Computed values

According to HSE06, PbThTe3 (space group Fddd) has an average volume per atom of 40.9 Å³/atom.
According to HSE06, Zn3InNS3 (space group R3m) has a HSE06 Fermi surface complexity factor for electrons of 0.9, a minimum eigenvalue of the electron effective mass tensor at the HSE06 level of 0.18 m₀, a HSE06 electron effective mass along the heaviest direction of 0.19 m₀, a HSE06 minimum direct CB1–CB2 splitting near the CBM of 2.68 eV, an assured N_v*K* for electrons (HSE06) of 0.9 and an assured DOS mass m_d* for electrons from HSE06 of 0.18 m₀.